| crystal | symmetry | method | electrons per atom (filled shells, As 4p) | band centre from the Fermi level (filled shells, As 4p) [eV] |
|---|---|---|---|---|
| tetragonal TiNi₉As₂ | P4/mmm | DFT (r2SCAN) | 3.7 | -5.87 |